{"compound": "CoFe7B4", "space_group": "Amm2", "system": "at 6 GPa", "method": "GGA-PBEsol", "cell volume per atom [Å³/atom]": 8}